Q: What does transition-state theory on HSE06-D3(BJ)//r2SCAN+rVV10 with a ωB97M-V cluster correction give for the etch step (*Ge)2(*SiH)Ge• + SF6(g) → (*Ge)2(*SiH)GeF + SF5(g) (the dangling bond taking F from SF6) on Si0.5Ge0.5(100)-(2×1), with one H on each dimer atom (1.22 nm² cell) (remark: r2SCAN+rVV10 missed its lab check on barriers; one random arrangement of the alloy; semilocal DFT tends to lower or remove radicals' barriers)?
A: The log10 of the forward rate per vacant site (s⁻¹) from the gas at a reactant partial pressure of 1 Torr and 25 °C is -7.3, the log10 of the forward rate per vacant site (s⁻¹) from the gas at a reactant partial pressure of 1 Torr and 250 °C is -2.5, the log10 of the forward rate per vacant site (s⁻¹) from the gas at a reactant partial pressure of 1 Torr and 600 °C is 0.3, the common logarithm of the rate coefficient in s⁻¹ for crossing the barrier from the adsorbed state at 25 °C is -0.4, the common logarithm of the rate coefficient in s⁻¹ for crossing the barrier from the adsorbed state at 250 °C is 5.6 and the common logarithm of the rate coefficient in s⁻¹ for crossing the barrier from the adsorbed state at 600 °C is 8.9.

Q: What does transition-state theory on RPBE//r2SCAN+rVV10 give for the etch step (*Si)2(*SiH)Si• + CH3F(g) → (*Si)2(*SiH)SiF + CH3(g) (the dangling bond taking F from CH3F) on silicon (100) surface in the 2×1 reconstruction with one hydrogen atom at each end of every dimer (simulation box with 1.18 nm² in-plane area) (remark: r2SCAN+rVV10 missed its lab check on barriers; semilocal DFT tends to lower or remove radicals' barriers)?
A: The log10 of the forward rate per vacant site (s⁻¹) from the gas at a reactant partial pressure of 1 Torr and 25 °C is -11.3, the log10 of the forward rate per vacant site (s⁻¹) from the gas at a reactant partial pressure of 1 Torr and 250 °C is -4.8 and the log10 of the forward rate per vacant site (s⁻¹) from the gas at a reactant partial pressure of 1 Torr and 600 °C is -1.0.

Task: estimate the transition-state theory on RPBE//r2SCAN+rVV10 result for the reaction SiCl3CH3(g) → SiCl2CH3* + Cl* (dissociative adsorption) at the two atoms of one dimer (bare Si and bare Si) on otherwise H-covered 3C-SiC(001)-2×1 (slab model with a 1.52 nm² lateral cell) (remark: r2SCAN+rVV10 missed its lab check on barriers).
Answer: log10 of the rate in s⁻¹ per unoccupied site for gas-phase reactant at 1 Torr crossing the barrier at 1100 °C -1.8, log10 of the rate in s⁻¹ per unoccupied site for gas-phase reactant at 1 Torr crossing the barrier at 1350 °C -1.3 and log10 of the rate in s⁻¹ per unoccupied site for gas-phase reactant at 1 Torr crossing the barrier at 1600 °C -0.9

Task: estimate the transition-state theory on r2SCAN+rVV10 result for the etch step (*Ge)2(*GeH)Ge(OH) + HCl(g) → (*Ge)2GeCl(OH) + *GeH2 (HCl breaking the Ge-Ge dimer bond) on Ge(100)-(2×1), with one OH and one H on each dimer, and every OH on the same side of the row (at the Ge that starts bonded to O at 1.80, Ge at 2.44, Ge at 2.45 and Ge at 2.51 Å, whose 2.51 Å bond breaks, 1.28 nm² cell) (remark: this method missed its lab check on barriers; a higher saddle may lie on the way; a lower path may exist).
Answer: log10 of the forward rate per vacant site (s⁻¹) from the gas at a reactant partial pressure of 1 Torr and 250 °C -5.2 and log10 of the forward rate per vacant site (s⁻¹) from the gas at a reactant partial pressure of 1 Torr and 600 °C -1.9

Q: What does transition-state theory on RPBE//r2SCAN+rVV10 give for the reaction O-BCl2* + H2O → O-BCl(OH)* + HCl (co-reactant's ligand exchange; following O-H* + BCl3 → O-BCl2* + HCl; the grafted B is bonded to two O of the surface) on hydroxylated monoclinic HfO2(-111), with 2.3 terminal OH and 2.3 bridging OH per nm² (1.31 nm² cell) (remark: r2SCAN+rVV10 missed its lab check on barriers; the barrier may be largely the molecule's release from another site; the reference surface relaxed to a lower form)?
A: The log10 of the gas-surface reaction rate per available site (s⁻¹) at a reactant partial pressure of 1 Torr and 300 °C is -2.7, the log10 of the gas-surface reaction rate per available site (s⁻¹) at a reactant partial pressure of 1 Torr and 400 °C is -1.8, the common logarithm of the rate coefficient in s⁻¹ for reaction from the adsorbed state at T = 100 °C is -2.7, the common logarithm of the rate coefficient in s⁻¹ for reaction from the adsorbed state at T = 200 °C is 0.8, the common logarithm of the rate coefficient in s⁻¹ for reaction from the adsorbed state at T = 300 °C is 3.1 and the common logarithm of the rate coefficient in s⁻¹ for reaction from the adsorbed state at T = 400 °C is 4.7.

Task: estimate the transition-state theory on r2SCAN+rVV10 result for the reaction AsH3(g) → AsH2* + H* (dissociative adsorption; AsH2 goes to the Al atom and H to the N atom) at two bonded surface atoms (bare Al and bare N) on adsorbate-free AlN(11-20) (simulation box cross-sectional area: 1.07 nm2) (remark: this method missed its lab check on barriers; a higher saddle may lie on the way).
Answer: log10 of the gas-surface reaction rate per available site (s⁻¹) at a reactant partial pressure of 1 Torr and 1100 °C 2.6, log10 of the gas-surface reaction rate per available site (s⁻¹) at a reactant partial pressure of 1 Torr and 1350 °C 2.8, log10 of the gas-surface reaction rate per available site (s⁻¹) at a reactant partial pressure of 1 Torr and 1600 °C 2.9, common logarithm of the rate coefficient in s⁻¹ for reaction from the adsorbed state at T = 1100 °C 9.8, common logarithm of the rate coefficient in s⁻¹ for reaction from the adsorbed state at T = 1350 °C 10.3 and common logarithm of the rate coefficient in s⁻¹ for reaction from the adsorbed state at T = 1600 °C 10.7

Task: estimate the transition-state theory on rev-vdW-DF2//r2SCAN+rVV10 result for the etch step CH3Cl(g) → CH3 (on 1 Al) + Cl (on 1 Al and 2 Ni) (CH3Cl breaking its C-Cl bond) on bare NiAl(110) surface (periodic surface cell, 0.92 nm² in area) (remark: not checked against measurements).
Answer: base-10 logarithm of the forward rate per unoccupied site in s⁻¹, from the gas at 1 Torr, 25 °C -4.8, base-10 logarithm of the forward rate per unoccupied site in s⁻¹, from the gas at 1 Torr, 250 °C -1.3, base-10 logarithm of the forward rate per unoccupied site in s⁻¹, from the gas at 1 Torr, 600 °C 0.8, log10 of the unimolecular rate constant in s⁻¹ at 25 °C, adsorbed state to transition state 0.5, log10 of the unimolecular rate constant in s⁻¹ at 250 °C, adsorbed state to transition state 5.9 and log10 of the unimolecular rate constant in s⁻¹ at 600 °C, adsorbed state to transition state 8.8

Q: What does transition-state theory on ωB97M-V//r2SCAN+rVV10 give for the ligand transfer F* + SiF2Cl2 → Cl* + SiF3Cl, which hands Cl to a top Si atom (originally bonded to 3 O and 1 F) on α-cristobalite SiO2(101) with 4.9 F per nm² (1.63 nm² cell) (remark: r2SCAN+rVV10 missed its lab check on barriers)?
A: The base-10 logarithm of the forward rate per unoccupied site in s⁻¹, from the gas at 1 Torr, 150 °C is -19.8, the base-10 logarithm of the forward rate per unoccupied site in s⁻¹, from the gas at 1 Torr, 250 °C is -16.0, the base-10 logarithm of the forward rate per unoccupied site in s⁻¹, from the gas at 1 Torr, 350 °C is -13.3, the log10 of the unimolecular rate constant in s⁻¹ at 150 °C, adsorbed state to transition state is -12.2, the log10 of the unimolecular rate constant in s⁻¹ at 250 °C, adsorbed state to transition state is -7.7 and the log10 of the unimolecular rate constant in s⁻¹ at 350 °C, adsorbed state to transition state is -4.6.